Calculated properties

orthorhombic Ni₂AgCuAl₂ in Amm2, No. 38 ((001)-plane biaxial strain: +1.2%) was studied in DFT (PBE), where its density of states within about 0.2 eV of the Fermi level equals 0.386 states/eV per atom.

Within DFT (PBEsol), rhombohedral CoNi₂Al in R3̄m, No. 166 (lattice fixed to that of CoCu₂Al) is found to have a density of states within about 0.2 eV of the Fermi level of 1.018 states/eV per atom, a mean Fermi velocity of 2.825 10⁵ m/s, a spin polarisation near the Fermi level of -51.83 % and a largest spin moment on one atom of 1.737 μB.

Within DFT-LDA, tetragonal TaNiAl₂ in I4/mmm, No. 139 (at 1.5 GPa) is found to have a density of states within about 0.2 eV of the Fermi level of 0.813 states/eV per atom and a mean Fermi velocity of 2.694 10⁵ m/s.

tetragonal Na₄IrO₄ in I4/m, No. 87 was studied in r2SCAN meta-GGA, where its density of states within about 0.2 eV of the Fermi level equals 1.219 states/eV per atom, its spin polarisation near the Fermi level equals 12.56 % and its largest spin moment on one atom equals 0.351 μB.

orthorhombic Ru₃Ni in Pmmm, No. 47 ((001)-plane biaxial strain: +2%) was studied in LAK, where its density of states within about 0.2 eV of the Fermi level equals 1.139 states/eV per atom and its mean Fermi velocity equals 3.997 10⁵ m/s.

C11b WSi₂ ((001)-plane biaxial strain: -3.6%, cell clamped out of plane) was studied in LAK, where its density of states within about 0.2 eV of the Fermi level equals 0.067 states/eV per atom, its energy relative to the unstrained cell equals 68.95 meV/atom and its mean in-plane stress, positive in tension equals -24.69 GPa.

hexagonal CdHgBiF in P6̄m2, No. 187 was studied in revTPSS, where its density of states within about 0.2 eV of the Fermi level equals 0.218 states/eV per atom and its mean Fermi velocity equals 6.039 10⁵ m/s.

Within r2SCAN+rVV10, Ga2Al2N3As in P3m1 is found to have a density of states within about 0.2 eV of the Fermi level of 0.129 states/eV per atom.

Within AM05, Nb in Fm-3m is found to have a density of states within about 0.2 eV of the Fermi level of 1.517 states/eV per atom and a mean Fermi velocity of 4.923 10⁵ m/s.

Within DFT (PBEsol), orthorhombic TiNbO₄ in Cmmm, No. 65 is found to have a density of states within about 0.2 eV of the Fermi level of 0.577 states/eV per atom and an energy relative to the I41/a structure of -93.12 meV/atom.

Within DFT-LDA, hexagonal TiMoSe₂Te₂ in P6̄m2, No. 187 is found to have a density of states within about 0.2 eV of the Fermi level of 0.466 states/eV per atom.

Within DFT (PBEsol), trigonal MnTiPSb in P3m1, No. 156 (at 2 GPa) is found to have a density of states within about 0.2 eV of the Fermi level of 0.659 states/eV per atom, a mean Fermi velocity of 2.568 10⁵ m/s, a spin polarisation near the Fermi level of -36.04 % and a largest spin moment on one atom of 2.425 μB.

WMo3 in P4/mmm was studied in DFT (PBE), where its density of states within about 0.2 eV of the Fermi level equals 0.550 states/eV per atom and its mean Fermi velocity equals 4.980 10⁵ m/s.

Within DFT (PBEsol), cubic AlMoCo₄ in F4̄3m, No. 216 is found to have a density of states within about 0.2 eV of the Fermi level of 1.372 states/eV per atom, a spin polarisation near the Fermi level of -10.06 % and a largest spin moment on one atom of 0.211 μB.

In the lab, Ag (Fm-3m) shows a shear modulus of 30.3 GPa (293 K, isotropic aggregate), a Young's modulus of 82.7 GPa (fcc), a C11 of 119 GPa (single crystal) and a C12 of 92 GPa (cubic, single crystal, 298 K, adiabatic). Within r2SCAN meta-GGA, Ag in Fm-3m is found to have a density of states within about 0.2 eV of the Fermi level of 0.257 states/eV per atom, a mean Fermi velocity of 14.73 10⁵ m/s, a shear modulus (Hill average) of 29.54 GPa, a Young's modulus (Hill average) of 80.91 GPa, an elastic constant C11 of 124.1 GPa and an elastic constant C12 of 92.88 GPa.

Li3BiAs2Cl2 in Fmm2 (at 3 GPa) was studied in MS2 (remark: doubtful), where its density of states within about 0.2 eV of the Fermi level equals 0.190 states/eV per atom.

WC-type NbN ((0001)-plane biaxial strain: +1.5%) was studied in optB88-vdW, where its density of states within about 0.2 eV of the Fermi level equals 0.125 states/eV per atom.

rhombohedral PtAuZn₂Ge₂ in R3m, No. 160 was studied in DFT (PBE), where its density of states within about 0.2 eV of the Fermi level equals 0.348 states/eV per atom.

L10 PtZn in P4/mmm, No. 123 ((001)-plane biaxial strain: -3.6%) was studied in DFT (PBE), where its density of states within about 0.2 eV of the Fermi level equals 0.258 states/eV per atom, its mean Fermi velocity equals 10.95 10⁵ m/s and its mean in-plane stress, positive in tension equals -8.397 GPa.

TiIr2Al in P4/mmm was studied in RPBE, where its density of states within about 0.2 eV of the Fermi level equals 0.397 states/eV per atom and its mean Fermi velocity equals 4.969 10⁵ m/s.

Within TPSS, orthorhombic ordered Hf₀.₅Ti₀.₅WMo in Imm2, No. 44 ((001)-plane biaxial strain: -2%) is found to have a density of states within about 0.2 eV of the Fermi level of 0.483 states/eV per atom.

Within PBE+D4, LiBSTe in Pmm2 is found to have a density of states within about 0.2 eV of the Fermi level of 0.167 states/eV per atom and a mean Fermi velocity of 9.763 10⁵ m/s.

Within AM05, tetragonal MgReSbBi in I4/mmm, No. 139 is found to have a density of states within about 0.2 eV of the Fermi level of 0.775 states/eV per atom.

rhombohedral NbAl in R3̄m, No. 166 was studied in RPBE, where its density of states within about 0.2 eV of the Fermi level equals 0.734 states/eV per atom and its mean Fermi velocity equals 4.718 10⁵ m/s.